At the r2SCAN+rVV10 level, the reaction O(surface) + 1/2 S2(g) → S(surface) + 1/2 O2(g) on initially bare anatase TiO2(101), after replacing 0.9 O per nm² by S (1.16 nm² surface cell) (remark: not checked against measurements) shows a mean ΔE_rxn from zero up to this coverage of 1.88 eV.
According to r2SCAN+rVV10, the reaction I(g) → I(surface) on Cu(110) surface carrying 1.4 adsorbed iodine atoms per nm², with no termination before adsorption (0.72 nm² surface cell) (remark: this method missed its lab check) has a mean ΔE_rxn from zero up to this coverage of -3.31 eV.
At the rev-vdW-DF2//r2SCAN+rVV10 level, the reaction HF(g) → F(surface) + 1/2 H2(g) on Al(110) surface carrying 4.4 adsorbed fluorine atoms per nm², with no termination before adsorption (0.90 nm² surface cell) (remark: r2SCAN+rVV10 missed its lab check; a rebuilt layer, which a real surface needn't reach) shows a mean ΔE_rxn from zero up to this coverage of -1.80 eV.
At the r2SCAN+rVV10 level, the reaction H(g) → H(surface) on initially clean Si(100)-p(2×2) with buckled dimers after adsorption of 8.5 H atoms per nm² (1.18 nm² surface cell) (remark: this method missed its lab check on metals; a rebuilt layer, which a real surface needn't reach) shows a mean ΔE_rxn from zero up to this coverage of -3.22 eV.
At the r2SCAN+rVV10 level, the reaction NH2(surface) + HF(g) → F(surface) + NH3(g) on GaN(0001) with every outermost Ga singly capped (NH₂:NH₃ = 3:1), following NH₂ → F ligand exchange at 5.7 nm⁻² (1.05 nm² surface cell) (remark: not checked against measurements; the polar slab has an unscreened field) shows a mean ΔE_rxn from zero up to this coverage of -1.02 eV and an interval-averaged reaction energy (coverage from 2.9/nm² to the current coverage) of -0.89 eV.
At the rev-vdW-DF2//r2SCAN+rVV10 level, the reaction HF(g) → HF(surface, split or whole) on rearranged model of F-containing a-Al₂O₃ with HF adsorbed at an areal density of 1.8 nm⁻² (1.11 nm² surface cell) (remark: not checked against measurements; a rebuilt layer, which a real surface needn't reach; one patch of a glass that a learned potential made) shows a mean ΔE_rxn from zero up to this coverage of -1.42 eV and an interval-averaged reaction energy (coverage from 0.9/nm² to the current coverage) of -1.32 eV.
At the HSE06//r2SCAN+rVV10 level, the reaction HF(g) → HF(surface, split or whole) on β-Si₃N₄(0001) surface with NH₂ and NH densities of 6.0 and 6.0 per nm², after 1.3 HF per nm² were adsorbed (1.50 nm² surface cell) (remark: not checked against measurements) shows a mean ΔE_rxn from zero up to this coverage of -0.96 eV and an interval-averaged reaction energy (coverage from 0.7/nm² to the current coverage) of -1.12 eV.
According to HSE06//r2SCAN+rVV10, the reaction OH(surface) + 1/2 Cl2(g) → Cl(surface) + 1/2 O2(g) + 1/2 H2(g) on OH-terminated a-InGaZnO₄ (rearranged) after substitution of Cl for 5.2 OH per nm² (1.16 nm² surface cell) (remark: not checked against measurements; a rebuilt layer, which a real surface needn't reach; one patch of a glass that a learned potential made) has a mean ΔE_rxn from zero up to this coverage of 1.12 eV.
According to r2SCAN+rVV10, the reaction HCl(g) → Cl(surface) + 1/2 H2(g) on Ir(111) surface carrying 1.3 adsorbed chlorine atoms per nm², with no termination before adsorption (0.76 nm² surface cell) (remark: this method missed its lab check) has a mean ΔE_rxn from zero up to this coverage of -1.11 eV.
According to r2SCAN+rVV10, the reaction S(g) → S(surface) on Mo(110) surface carrying 4.8 adsorbed sulfur atoms per nm², with no termination before adsorption (0.84 nm² surface cell) (remark: this method missed its lab check) has a mean ΔE_rxn from zero up to this coverage of -6.42 eV.
At the RPA@PBEsol//r2SCAN+rVV10 level, the reaction H(surface) + HI(g) → I(surface) + H2(g) on Ge(111), with one H on each top Ge atom, after replacing 0.8 H per nm² by I (1.25 nm² cell) (remark: r2SCAN+rVV10 missed its lab check on metals) shows a mean ΔE_rxn from zero up to this coverage of -1.08 eV.
At the HSE06//r2SCAN+rVV10 level, the reaction O(surface) + 2 HF(g) → 2 F(surface) + H2O(g) on rearranged form of amorphous SiO2 with F, after replacing 1.4 O per nm² by 2 F each (1.45 nm² cell) (remark: not checked against measurements; one patch of a glass that a learned potential made) shows a mean ΔE_rxn from zero up to this coverage of -1.13 eV and an interval-averaged reaction energy (coverage from 0.7/nm² to the current coverage) of -1.02 eV.
According to rev-vdW-DF2//r2SCAN+rVV10, the reaction OH(surface) + 1/2 F2(g) → F(surface) + 1/2 O2(g) + 1/2 H2(g) on hydroxylated monoclinic HfO₂(001) surface bearing 7.6 bridging OH/nm², after 5.7 OH/nm² were substituted by F (1.05 nm² surface cell) (remark: not checked against measurements) has a mean ΔE_rxn from zero up to this coverage of -0.64 eV.
According to RPBE//r2SCAN+rVV10, the reaction Br(g) → Br(surface) on initially bare TiN(100), after adsorbing 5.6 Br per nm² (0.71 nm² cell) (remark: not checked against measurements) has a mean ΔE_rxn from zero up to this coverage of -2.71 eV.
According to RPBE//r2SCAN+rVV10, the reaction 1/2 H2(g) → H(surface) on Ni(110) surface carrying 2.9 adsorbed hydrogen atoms per nm², with no termination before adsorption (0.68 nm² surface cell) (remark: r2SCAN+rVV10 missed its lab check; its electronic state is in doubt) has a mean ΔE_rxn from zero up to this coverage of -0.20 eV and an interval-averaged reaction energy (coverage from 1.5/nm² to the current coverage) of -0.27 eV.
At the rev-vdW-DF2//r2SCAN+rVV10 level, the reaction O(g) → O(surface) on O-adsorbed RuAl(110) (θ = 8.0 O/nm², initially adsorbate-free surface) (1.00 nm² surface cell) (remark: r2SCAN+rVV10 missed its lab check; a rebuilt layer, which a real surface needn't reach; r2SCAN+rVV10's magnetism here may be an artefact) shows a mean ΔE_rxn from zero up to this coverage of -6.75 eV.
At the HSE06//r2SCAN+rVV10 level, the reaction HF(g) → F(surface) + 1/2 H2(g) on initially bare InP(110), after adsorbing 2.7 F per nm² (1.47 nm² cell) (remark: r2SCAN+rVV10 missed its lab check on metals; a rebuilt layer, which a real surface needn't reach) shows a mean ΔE_rxn from zero up to this coverage of -0.41 eV.
According to r2SCAN+rVV10, the reaction 1/2 F2(g) → F(surface) on initially bare AlN(10-10), after adsorbing 6.5 F per nm² (0.93 nm² cell) (remark: not checked against measurements; a rebuilt layer, which a real surface needn't reach) has a mean ΔE_rxn from zero up to this coverage of -4.41 eV and an interval-averaged reaction energy (coverage from 4.3/nm² to the current coverage) of -4.70 eV.
According to RPBE//r2SCAN+rVV10, the reaction H2S(g) → S(surface) + H2(g) on initially bare Ru(0001), after adsorbing 1.3 S per nm² (0.76 nm² cell) (remark: r2SCAN+rVV10 missed its lab check) has a mean ΔE_rxn from zero up to this coverage of -2.16 eV.
According to RPBE//r2SCAN+rVV10, the reaction OH(surface) + 1/2 Br2(g) → Br(surface) + 1/2 O2(g) + 1/2 H2(g) on hydroxylated monoclinic ZrO₂(1̄11) surface bearing 4.5 bridging OH/nm², after 1.5 OH/nm² were substituted by Br (1.33 nm² surface cell) (remark: not checked against measurements) has a mean ΔE_rxn from zero up to this coverage of 1.30 eV.
According to rev-vdW-DF2//r2SCAN+rVV10, the reaction HBr(g) → HBr(surface, split or whole) on surface obtained by adsorbing 0.6 HBr per nm² on the bare (111) face of bixbyite-structured In₂O₃ (1.78 nm² surface cell) (remark: not checked against measurements) has a mean ΔE_rxn from zero up to this coverage of -2.65 eV.
At the HSE06//r2SCAN+rVV10 level, the reaction 1/2 H2(g) → H(surface) on initially clean diamond(100)-(2×1) with symmetric dimers after adsorption of 11.9 H atoms per nm² (1.01 nm² surface cell) (remark: r2SCAN+rVV10 missed its lab check on metals; r2SCAN+rVV10's magnetism here may be an artefact) shows a mean ΔE_rxn from zero up to this coverage of -2.07 eV and an interval-averaged reaction energy (coverage from 7.9/nm² to the current coverage) of -1.98 eV.
At the r2SCAN+rVV10 level, the reaction H(surface) + 1/2 Cl2(g) → Cl(surface) + 1/2 H2(g) on Si0.5Ge0.5(100)-(2×1), with one H on each dimer atom, after replacing 1.6 H per nm² by Cl (1.23 nm² cell) (remark: this method missed its lab check on metals; one random arrangement of the alloy) shows a mean ΔE_rxn from zero up to this coverage of -1.82 eV.
At the rev-vdW-DF2//r2SCAN+rVV10 level, the reaction 1/2 Br2(g) → Br(surface) on Ag(100) surface carrying 3.0 adsorbed bromine atoms per nm², with no termination before adsorption (1.33 nm² surface cell) (remark: r2SCAN+rVV10 missed its lab check) shows a mean ΔE_rxn from zero up to this coverage of -1.75 eV and an interval-averaged reaction energy (coverage from 0.8/nm² to the current coverage) of -1.75 eV.
At the HSE06//r2SCAN+rVV10 level, the reaction O(surface) + F2(g) → 2 F(surface) + 1/2 O2(g) on fluorinated (0001) surface of wurtzite ZnO (5.6 bridging fluorine atoms per nm²) after exchanging 5.5 oxygen atoms per nm² for 2 fluorine atoms apiece (1.08 nm² surface cell) (remark: not checked against measurements; the polar slab has an unscreened field) shows a mean ΔE_rxn from zero up to this coverage of -4.74 eV.